Calculated properties

SnO2 (P42/mnm), on the lattice of RuO2; PBE; lowest optical phonon at the zone centre (negative if imaginary): -158.1 cm⁻¹
ordered Cd0.5Hg0.5S0.5Se0.5 (R3m); PBEsol; lowest optical phonon at the zone centre (negative if imaginary): 29.32 cm⁻¹
aluminum chloride (C2/m); PBE+D3(BJ); lowest optical phonon at the zone centre (negative if imaginary): 114.2 cm⁻¹; mean electronic relative permittivity: 3.114
defect chalcopyrite ZnGa2Se4 (I-4), -2% biaxial strain in the (001) plane; PBEsol; lowest optical phonon at the zone centre (negative if imaginary): 77.72 cm⁻¹; mean electronic relative permittivity: 8.202; long-wavelength refractive index (mean over directions): 2.864
CrCdS2 (R3m); PET-OMat-S (machine-learned potential); lowest optical phonon at the zone centre (negative if imaginary): 40.26 cm⁻¹
silica (P3_121); r2SCAN; lowest optical phonon at the zone centre (negative if imaginary): 129.4 cm⁻¹; mean electronic relative permittivity: 2.384; long-wavelength refractive index (mean over directions): 1.544; birefringence (extraordinary less ordinary index): 0.009; vs experimental value: electronic permittivity 2.4 (α-quartz), refractive index 1.544 (quartz, at 589 nm, birefringent), size of the birefringence 0.009 (quartz (amethyst), single crystal)
CdSb2 (Pna2_1); r2SCAN; lowest optical phonon at the zone centre (negative if imaginary): 30.84 cm⁻¹
molybdenum diselenide, sheet, -1% biaxial strain in its plane; GFN1-xTB (tight binding); lowest optical phonon at the zone centre (negative if imaginary): 142.1 cm⁻¹
Ru5Re3 (Pmm2); MACE-MPA-0 (machine-learned potential); lowest optical phonon at the zone centre (negative if imaginary): 86.14 cm⁻¹
Hg2Pd2Y3Li (R-3m); PET-OMat-S (machine-learned potential); lowest optical phonon at the zone centre (negative if imaginary): 38.48 cm⁻¹
NbSiC2 (Pm); PET-MAD-S 1.6 (machine-learned potential); lowest optical phonon at the zone centre (negative if imaginary): 85.89 cm⁻¹
ordered Ge0.5Si0.5O2 (Cmmm), +2% biaxial strain in the (001) plane; PET-OMat-S (machine-learned potential); lowest optical phonon at the zone centre (negative if imaginary): 205.5 cm⁻¹